Y₄Pt₃Ga₁₆ (P4/mmm) was studied in DFT (r2SCAN), where its spectral width of the indefinite-permittivity range equals 0.00 eV and its absorptive part ε2 of the interband dielectric function averaged from 800 to 2500 nm equals 35.